Al0.5Ga0.5N(0001) covered with H, reaction H* + H* → H2(g) (recombinative desorption) at two neighbouring top atoms (Ga-H and Ga-H), H on three top atoms in four, 1.02 nm² cell by r2SCAN+rVV10 (remark: one random arrangement of the alloy) → dTS(H-H) for the new bond 0.78 angstrom, transition-state Ga-H bond length, shorter of the two bonds broken 2.41 angstrom, transition-state Ga-H bond length, longer of the two bonds broken 2.47 angstrom, lower bound on the magnitude of the unstable-mode frequency at the transition state 405 cm^-1
amorphous SiO2 with 4.1 OH/nm², reaction O-H* + O-SiH2Me* → (O)2SiHMe* + H2 (later ligand exchange; following O-H* + SiH3Me → O-SiH2Me* + H2; the grafted Si is bonded to one O of the surface), 1.45 nm² cell by r2SCAN+rVV10 (remark: one patch of a glass that a learned potential made) → TS distance between the two H atoms that become bonded 1.08 angstrom, d(Si–O) at the TS (bond formed) 1.84 angstrom, d(H–O) at the TS (bond formed) 1.29 angstrom, transition-state interatomic distance of the O–H bond broken in the reaction, smaller of two values 1.13 angstrom, transition-state interatomic distance of the O–H bond broken in the reaction, larger of two values 1.14 angstrom, TS bond length of the Si–H bond that is cleaved 1.68 angstrom